Task: estimate the ωB97M-V/SMD//B3LYP-D4 result for the third intermediate in the aqueous cleavage of the Si-O bond of Si-OH at a corner of the cage Si4O6, whose other corners bear H (a cluster model of SiO2) by HF (3 further explicit waters, etchant at 1 mol/L, associative path; at this point: adduct).
Answer: Wiberg bond index of the Si–O bond to the leaving group 0.40, central Si atomic charge (IAO) 1.86 e, IAO charge q(O) of the leaving atom -0.69 e and WBI(Si–F, new bond) 0.53

Q: What does ωB97M-V/SMD//B3LYP-D4 give for the third transition state in the aqueous cleavage of the Si-O bond of SiF3-OSi(OH)3 (a cluster model of SiO2) by water (helped by H2PO4⁻) (3 further explicit waters, etchant at 1 mol/L, associative path; at this point: H transfer)?
A: The Wiberg bond index of the Si–O bond to the leaving group is 0.43, the central Si atomic charge (IAO) is 2.02 e and the IAO charge q(O) of the leaving atom is -0.90 e.

Q: What does ωB97M-V/SMD//B3LYP-D4 give for the third transition state in the aqueous cleavage of the Si-O bond of Si(OH)3-OGe(OH)3 (a cluster model of SiGe's oxide) by water (3 further explicit waters, in pure water, associative path; at this point: H transfer)?
A: The Wiberg bond index of the Si–O bond to the leaving group is 0.43, the central Si atomic charge (IAO) is 1.88 e and the IAO charge q(O) of the leaving atom is -0.86 e.

Task: estimate the ωB97M-V/SMD//B3LYP-D4 result for the second transition state in the aqueous cleavage of the Si-O bond of Si(OH)2-O in the ring Si(OH)2O(Si(OH)2O)2 (a cluster model of strained SiO2) by HF2⁻ (3 further explicit waters, etchant at 1 mol/L, associative path; at this point: Si-O breaks and H transfer).
Answer: Wiberg bond index of the Si–O bond to the leaving group 0.35, central Si atomic charge (IAO) 1.93 e and IAO charge q(O) of the leaving atom -0.92 e

Q: What does ωB97M-V/SMD//B3LYP-D4 give for the second transition state in the aqueous cleavage of the Si-O bond of Si(OH)3-OGa(OH)2(H2O) (a cluster model of a silicate of Ga) by HF (3 further explicit waters, etchant at 1 mol/L, associative path; at this point: 2 H transfers)?
A: The Wiberg bond index of the Si–O bond to the leaving group is 0.56, the central Si atomic charge (IAO) is 1.91 e and the IAO charge q(O) of the leaving atom is -0.99 e.

Task: estimate the ωB97M-V/SMD//B3LYP-D4 result for the fourth transition state in the aqueous cleavage of the Si-O bond of SiF3-OSiH3 (a cluster model of SiO2) by OH⁻ with N(CH3)4⁺ (3 further explicit waters, etchant at 1 mol/L, its parts already together, associative path; at this point: Si-O breaks).
Answer: Wiberg bond index of the Si–O bond to the leaving group 0.16, central Si atomic charge (IAO) 1.96 e and IAO charge q(O) of the leaving atom -0.87 e

Q: What does ωB97M-V/SMD//B3LYP-D4 give for the third intermediate in the aqueous cleavage of the Si-O bond of SiF3-OSi(OH)3 (a cluster model of SiO2) by NH3 (3 further explicit waters, etchant at 1 mol/L, associative path; at this point: adduct)?
A: The Wiberg bond index of the Si–O bond to the leaving group is 0.58, the central Si atomic charge (IAO) is 1.92 e, the IAO charge q(O) of the leaving atom is -1.03 e and the WBI(Si–N, new bond) is 0.43.

Task: estimate the ωB97M-V/SMD//B3LYP-D4 result for the first transition state in the aqueous cleavage of the Si-O bond of Si(OH)3-OCH3 (a cluster model of deposited SiO2) by acid hydrolysis with H3O⁺ (3 further explicit waters, etchant at 1 mol/L, associative path; at this point: Si-O forms and H transfer).
Answer: Wiberg bond index of the Si–O bond to the leaving group 0.53, central Si atomic charge (IAO) 1.89 e, IAO charge q(O) of the leaving atom -0.65 e and Si-O WBO (bond being formed) 0.30